PBEsol on HSE06 geometries gives the N-Zn pair (NO–ZnSn) in cassiterite (SnO₂) (charge +2, spin 1/2, about C1 symmetry, nucleus: Sn with 6 O at 2.02 to 2.14 Å, 3.18 Å from the atom with the most spin) (remark: the isotropic part lacks core polarization) an isotropic ¹¹⁹Sn hyperfine coupling constant A_iso of 50.7 MHz and an A_dip(¹¹⁹Sn) (A∥ = A_iso + 2A_dip) of 1.72 MHz.